Calculated properties

| Formula | Space group | Functional | net magnetic moment μ [μB/atom] |
|---|---|---|---|
| C₅H₃ClCuN₂O₂ | No. 57 | r2SCAN+rVV10 | 0.0 |
| CoNi₁₅ | No. 123 | r²SCAN | 0.8 |
| ScZrTiIn | No. 129 | r²SCAN | 0.0 |
| RbTlPaBr₆ | No. 163 | r2SCAN+rVV10 | 0.1 |
| MgMn2F6 | R-3 | r2SCAN+U | 1.1 |
| Ti6FeNi5 | P2/m | r²SCAN | 0.1 |
| ZrTiPd2 | P21/m | r²SCAN | 0.0 |
| Fe2HBr8 | C2/m | r2SCAN+U+rVV10 | 0.0 |